Calculated properties

amorphous oxide with a metal composition of In:Ga:Zn = 10:1:1, O atom (bonded to 2 In and 1 Ga; 3.47 Å from the defect) at interstitial H (charge -1; as H on metal; nearest metals In at 1.8 Å, Zn at 2.7 Å, In at 2.9 Å, In at 3.3 Å and Ga at 3.3 Å) by HSE06 on r²SCAN geometries (remark: such values missed their lab check; a learned potential made the glass; the structure isn't a minimum in HSE06; usually not the lowest form at this charge) -> quadrupole coupling C_Q of ¹⁷O -5.14 MHz
a-In-Ga-O (cation ratio In:Ga = 3:1), O atom (of a hydroxyl; neighbours In at 2.19 Å (which has 5 O), In at 2.21 Å (6 O); H at 0.972 Å; 0.97 Å from the defect) at interstitial H (charge +1; as a hydroxyl; nearest metals In at 2.4 Å, In at 2.6 Å, Ga at 2.8 Å, In at 2.8 Å and In at 3.0 Å) by HSE06 on r²SCAN geometries (remark: such values missed their lab check; a learned potential made the glass; includes a lasting rearrangement of the glass) -> quadrupole coupling C_Q of ¹⁷O -5.45 MHz, field-gradient asymmetry η 0.64
amorphous oxide with a metal composition of In:Ga:Zn = 1:1:2, O atom (bonded to 2 In and 2 Zn; 3.20 Å from the defect) at an O vacancy holding one H (charge -1; as H on metal; the missing O was bonded to 2 In and 2 Zn; nearest metals Zn at 1.7 Å, Zn at 2.0 Å, In at 2.1 Å, In at 2.1 Å and In at 3.1 Å) by r²SCAN (remark: such values missed their lab check; a learned potential made the glass; it may ionize in a larger cell; metals trap two of the electrons, and in HSE06 such forms are almost never as stable as charge +1; the sign means little, as η is near 1) -> quadrupole coupling C_Q of ¹⁷O 1.95 MHz, field-gradient asymmetry η 0.95
amorphous oxide with a metal composition of In:Ga:Zn = 2:3:1, O atom (bonded to 2 In, 1 Ga and 1 Zn; 2.88 Å from the defect) at an O vacancy holding one H (charge -1; as H on metal; the missing O was bonded to 1 In and 2 Ga; nearest metals In at 1.8 Å, Ga at 1.8 Å, Ga at 2.4 Å, Zn at 2.8 Å and In at 2.9 Å) by r²SCAN (remark: such values missed their lab check; a learned potential made the glass; metals trap two of the electrons, and in HSE06 such forms are almost never as stable as charge +1) -> quadrupole coupling C_Q of ¹⁷O -1.71 MHz, field-gradient asymmetry η 0.46
amorphous oxide with a metal composition of In:Ga:Zn = 3:1:1, O atom (bonded to 3 In; 2.73 Å from the defect) at interstitial H (charge -1; as H on metal; nearest metals In at 1.8 Å, In at 1.9 Å, In at 3.1 Å, In at 3.3 Å and Ga at 3.4 Å) by r²SCAN (remark: such values missed their lab check; a learned potential made the glass; usually not the lowest form at this charge) -> quadrupole coupling C_Q of ¹⁷O 3.94 MHz, field-gradient asymmetry η 0.88
amorphous In-Zn oxide (In:Zn = 1:5), O atom (bonded to 1 In and 3 Zn; 2.92 Å from the defect) at an O vacancy holding one H (charge +1; as H on metal; the missing O was bonded to 4 Zn; nearest metals Zn at 1.9 Å, Zn at 2.0 Å, Zn at 2.1 Å, Zn at 2.1 Å and Zn at 3.5 Å) by LAK on r²SCAN geometries (remark: such values missed their lab check; a learned potential made the glass) -> quadrupole coupling C_Q of ¹⁷O 2.76 MHz
a-Ga-Zn-O (cation ratio Ga:Zn = 5:1), O atom (bonded to 3 Ga at 1.82 to 1.95 Å), quenched, defect-free, sample ID 4 by r²SCAN with semicore states (remark: such values missed their lab check; a learned potential made the glass) -> quadrupole coupling C_Q of ¹⁷O 4.84 MHz
amorphous In-Ga-Zn oxide (In:Ga:Zn = 1:4:1), O atom (bonded to 1 In, 2 Ga and 1 Zn; 3.97 Å from the defect) at interstitial H (charge -1; as a hydroxyl; nearest metals Ga at 2.4 Å, Zn at 2.5 Å, Ga at 2.8 Å, In at 2.8 Å and Zn at 3.0 Å) by HSE06 on r²SCAN geometries (remark: such values missed their lab check; a learned potential made the glass; metals trap two of the electrons, and in HSE06 such forms are almost never as stable as charge +1) -> quadrupole coupling C_Q of ¹⁷O 3.02 MHz
amorphous oxide with a metal composition of In:Ga:Zn = 2:1:3, O atom (bonded to 2 In and 2 Zn; to 2 In and 1 Zn without the defect; 3.89 Å from the defect) at interstitial H (charge -1; as a hydroxyl; nearest metals Zn at 2.5 Å, In at 2.5 Å, Zn at 2.5 Å, Zn at 2.6 Å and In at 2.7 Å) by r²SCAN (remark: such values missed their lab check; a learned potential made the glass; it may ionize in a larger cell; metals trap two of the electrons, and in HSE06 such forms are almost never as stable as charge +1) -> quadrupole coupling C_Q of ¹⁷O 2.98 MHz, field-gradient asymmetry η 0.45
amorphous In-Ga-Zn oxide (In:Ga:Zn = 1:2:1), O atom (bonded to 1 In and 2 Ga at 1.81 to 2.18 Å), defect-free, quenched sample 6 by LAK on r²SCAN geometries (remark: such values missed their lab check; a learned potential made the glass) -> quadrupole coupling C_Q of ¹⁷O 4.46 MHz
amorphous Ga-Zn oxide (Ga:Zn = 1:1), O atom (bonded to 3 Ga and 1 Zn; 2.46 Å from the defect) at an O vacancy holding one H (charge -1; as H on metal; the missing O was bonded to 1 Ga and 3 Zn; nearest metals Zn at 1.7 Å, Zn at 1.9 Å, Ga at 2.2 Å, Zn at 2.6 Å and Ga at 3.2 Å) by HSE06 on r²SCAN geometries (remark: such values missed their lab check; a learned potential made the glass; metals trap two of the electrons) -> quadrupole coupling C_Q of ¹⁷O 2.87 MHz
amorphous InGaZnO₄ with a low mass density of 4.75 g cm⁻³, O atom (bonded to 2 In and 1 Ga; 3.32 Å from the defect) at an O vacancy holding one H (charge +1; as H on metal; the missing O was bonded to 2 In and 1 Ga; nearest metals Ga at 1.7 Å, In at 2.2 Å, In at 2.3 Å, Ga at 3.0 Å and Zn at 3.1 Å) by LAK on r²SCAN geometries (remark: such values missed their lab check; a learned potential made the glass; the sign means little, as η is near 1) -> quadrupole coupling C_Q of ¹⁷O -4.20 MHz
a-In-Ga-O (cation ratio In:Ga = 1:1), O atom (bonded to 2 In and 1 Ga at 1.83 to 2.12 Å), quenched, defect-free, sample ID 6 by r²SCAN with semicore states (remark: such values missed their lab check; a learned potential made the glass) -> quadrupole coupling C_Q of ¹⁷O -2.18 MHz
a-In-Ga-O (cation ratio In:Ga = 1:5), O atom (neighbours Ga at 1.81 Å (which has 4 O), Ga at 2.03 Å (6 O), Ga at 2.05 Å (5 O), Ga at 2.19 Å (5 O); 2.34 Å from the defect) at an O vacancy (charge +2; the missing O was bonded to 3 Ga; nearest metals Ga at 2.1 Å, Ga at 2.5 Å, Ga at 2.8 Å, Ga at 3.1 Å and Ga at 3.2 Å) by r²SCAN (remark: such values missed their lab check; a learned potential made the glass; the sign means little, as η is near 1) -> quadrupole coupling C_Q of ¹⁷O -2.36 MHz, field-gradient asymmetry η 0.98
a-In-Zn-O (cation ratio In:Zn = 1:2), O atom (bonded to 1 In and 3 Zn; 3.45 Å from the defect) at interstitial H (charge -1; as a hydroxyl; nearest metals Zn at 2.5 Å, Zn at 2.6 Å, Zn at 2.6 Å, In at 2.7 Å and In at 2.7 Å) by HSE06 on r²SCAN geometries (remark: such values missed their lab check; a learned potential made the glass; it may ionize in a larger cell; metals trap two of the electrons, and in HSE06 such forms are almost never as stable as charge +1; includes a lasting rearrangement of the glass) -> quadrupole coupling C_Q of ¹⁷O 3.91 MHz
a-In-Zn-O (cation ratio In:Zn = 5:1), O atom (bonded to 3 In; 2.70 Å from the defect) at an O vacancy holding two H (charge 0; as two H on metals; the missing O was bonded to 3 In; nearest metals In at 1.8 Å, In at 2.2 Å, In at 2.3 Å, In at 3.1 Å and In at 3.3 Å) by r²SCAN (remark: such values missed their lab check; a learned potential made the glass; includes a lasting rearrangement of the glass) -> quadrupole coupling C_Q of ¹⁷O 4.92 MHz, field-gradient asymmetry η 0.32
a-In-Ga-O (cation ratio In:Ga = 2:1), O atom (bonded to 2 In and 2 Ga at 1.89 to 2.27 Å), quenched, defect-free, sample ID 3 by r²SCAN with semicore states (remark: such values missed their lab check; a learned potential made the glass; the sign means little, as η is near 1) -> quadrupole coupling C_Q of ¹⁷O 3.15 MHz
amorphous Ga₂O₃, O atom (bonded to 3 Ga; 1.99 Å from the defect) at interstitial H (charge -1; as a hydroxyl; nearest metals Ga at 2.4 Å, Ga at 2.5 Å, Ga at 2.7 Å, Ga at 2.9 Å and Ga at 3.2 Å) by HSE06 on r²SCAN geometries (remark: such values missed their lab check; a learned potential made the glass; metals trap two of the electrons; includes a lasting rearrangement of the glass; the sign means little, as η is near 1) -> quadrupole coupling C_Q of ¹⁷O -4.33 MHz
amorphous Ga-Zn oxide (Ga:Zn = 2:1), O atom (bonded to 2 Ga and 1 Zn at 1.84 to 1.90 Å), defect-free, quenched sample 7 by LAK on r²SCAN geometries (remark: such values missed their lab check; a learned potential made the glass) -> quadrupole coupling C_Q of ¹⁷O 4.96 MHz
amorphous oxide with a metal composition of In:Ga:Zn = 4:1:1, O atom (bonded to 3 In at 2.06 to 2.11 Å), quenched, defect-free, sample ID 5 by LAK on r²SCAN geometries (remark: such values missed their lab check; a learned potential made the glass) -> quadrupole coupling C_Q of ¹⁷O 4.98 MHz
a-In-Ga-O (cation ratio In:Ga = 1:2), O atom (bonded to 1 In and 2 Ga; 3.32 Å from the defect) at an O vacancy (charge 0; the missing O was bonded to 3 In and 1 Ga; nearest metals Ga at 1.8 Å, In at 2.0 Å, In at 2.0 Å, In at 2.8 Å and In at 3.6 Å) by HSE06 on r²SCAN geometries (remark: such values missed their lab check; a learned potential made the glass) -> quadrupole coupling C_Q of ¹⁷O 4.32 MHz
a-In-Zn-O (cation ratio In:Zn = 2:1), O atom (bonded to 2 In and 2 Zn; 2.81 Å from the defect) at two interstitial H from a split H2 (charge 0; as one H on metal and a hydroxyl; the metals nearest to either H are Zn at 1.7 Å, In at 2.1 Å, In at 2.6 Å, In at 2.8 Å and In at 2.9 Å) by HSE06 on r²SCAN geometries (remark: such values missed their lab check; a learned potential made the glass) -> quadrupole coupling C_Q of ¹⁷O 2.82 MHz
amorphous oxide with a metal composition of In:Ga:Zn = 3:2:1, O atom (bonded to 2 Ga and 1 Zn; 2.37 Å from the defect) at an O vacancy holding two H (charge +2; as one H on metal and a hydroxyl; the missing O was bonded to 2 In and 1 Ga; nearest metals In at 2.0 Å, In at 2.1 Å, Ga at 2.8 Å, Ga at 3.0 Å and Ga at 3.4 Å) by HSE06 on r²SCAN geometries (remark: such values missed their lab check; a learned potential made the glass) -> quadrupole coupling C_Q of ¹⁷O 5.94 MHz
amorphous In-Ga-Zn oxide (In:Ga:Zn = 5:1:6), O atom (bonded to 3 In; 3.69 Å from the defect) at interstitial H (charge -1; as a hydroxyl; nearest metals Zn at 2.6 Å, In at 2.7 Å, Ga at 2.8 Å, In at 2.9 Å and In at 2.9 Å) by LAK on r²SCAN geometries (remark: such values missed their lab check; a learned potential made the glass; it may ionize in a larger cell; metals trap two of the electrons, and in HSE06 such forms are almost never as stable as charge +1) -> quadrupole coupling C_Q of ¹⁷O 4.50 MHz
a-Ga-Zn-O (cation ratio Ga:Zn = 1:2), O atom (bonded to 4 Zn; 2.61 Å from the defect) at interstitial H (charge -1; as H on metal; nearest metals Zn at 1.6 Å, Zn at 2.0 Å, Zn at 2.7 Å, Zn at 2.9 Å and Zn at 3.0 Å) by r²SCAN (remark: such values missed their lab check; a learned potential made the glass; usually not the lowest form at this charge; includes a lasting rearrangement of the glass) -> quadrupole coupling C_Q of ¹⁷O 1.53 MHz, field-gradient asymmetry η 0.37
amorphous In-Ga-Zn oxide (In:Ga:Zn = 1:3:2), O atom (bonded to 1 In, 1 Ga and 2 Zn at 1.87 to 2.38 Å), defect-free, quenched sample 6 by r²SCAN with semicore states (remark: such values missed their lab check; a learned potential made the glass) -> quadrupole coupling C_Q of ¹⁷O 4.29 MHz
amorphous oxide with a metal composition of In:Ga:Zn = 1:1:4, O atom (bonded to 1 Ga and 3 Zn; 3.65 Å from the defect) at interstitial H (charge +1; as a hydroxyl; nearest metals Zn at 2.3 Å, Ga at 2.4 Å, Zn at 2.5 Å, Ga at 2.6 Å and Zn at 3.1 Å) by LAK on r²SCAN geometries (remark: such values missed their lab check; a learned potential made the glass; includes a lasting rearrangement of the glass) -> quadrupole coupling C_Q of ¹⁷O -2.09 MHz
a-Ga-Zn-O (cation ratio Ga:Zn = 1:5), O atom (bonded to 1 Ga and 2 Zn; 3.02 Å from the defect) at an O vacancy holding two H (charge +2; as one H on metal and a hydroxyl; the missing O was bonded to 1 Ga and 3 Zn; nearest metals Ga at 1.8 Å, Zn at 1.9 Å, Zn at 2.5 Å, Ga at 3.2 Å and Zn at 3.2 Å) by LAK on r²SCAN geometries (remark: such values missed their lab check; a learned potential made the glass) -> quadrupole coupling C_Q of ¹⁷O 5.10 MHz
amorphous oxide with a metal composition of In:Ga:Zn = 2:1:2, O atom (bonded to 3 In and 1 Zn at 1.98 to 2.24 Å), quenched, defect-free, sample ID 6 by LAK on r²SCAN geometries (remark: such values missed their lab check; a learned potential made the glass) -> quadrupole coupling C_Q of ¹⁷O 1.34 MHz